Computed values

We ran PET-OMAD-S (machine-learned potential) on Al5P2As2Bi (#160) (-1.5% biaxial strain in the (0001) plane, other dimensions held) and found that its min. optical phonon freq. at Γ (imag. as negative) is 34.52 cm⁻¹.